AgCa (Pm-3m) / DFT-r2SCAN / small-sphere absorption in water over the 400–700 nm range: 48 μm²/μm³ / small-sphere absorption in water over the 700–1350 nm range: 7.7 μm²/μm³
AuPt2Y5 (I4/mcm) / DFT-r2SCAN / density of states at the Fermi energy including spin-orbit interaction: 0.86 per eV per atom
InPt6Y (P4/mmm) / DFT-r2SCAN / Y 4d contribution to N(EF) in states per eV per Y atom: 0.15 / Pt 5d contribution to N(EF) in states per eV per Pt atom: 0.82 / In 5s contribution to N(EF) in states per eV per In atom: 0.022 / In 5p contribution to N(EF) in states per eV per In atom: 0.17
ZrIr2Zn (Fm-3m) / DFT-r2SCAN (remark: metallic, and in good metals electrons carry most of the heat) / electronic contribution to the thermal conductivity (WF law, PBEsol, 300 K): 59 W/m·K / Pugh ratio (K/G): 2.52 / longitudinal speed of sound: 4.85 km/s / S-wave velocity VS: 2.47 km/s / mean sound velocity vm: 2.77 km/s / T_Debye: 329 K / minimum lattice thermal conductivity κ_min: 0.87 W/m·K